Computed values

| Formula | Theory | Remark | Thermodynamic threshold energy at 0 K [eV] |
|---|---|---|---|
| dissociative electron ionisation of an isolated BaF2 molecule giving neutral BaF, F⁺ and 2 outgoing electrons | r2SCAN-D4//ωB97X-D3(BJ) | not checked against measurements | 23.59 |
| gas-phase dissociative ionization e⁻ + TaCl3(OiPr) → TaCl3⁺ + OiPr + 2 e⁻ | ωB97M-V//ωB97X-D3(BJ) | not checked against measurements | 12.24 |
| dissociative (e,2e) ionization of gas-phase Ni(CO)3(PH3) to CO⁺ and neutral Ni(CO)2(PH3) | ωB97M-V//ωB97X-D3(BJ) | not checked against measurements | 15.27 |
| BFCl + F⁻ channel of DEA to gaseous BF2Cl | B2GP-PLYP-D3(BJ)//ωB97X-D3(BJ) | not checked against measurements | 3.81 |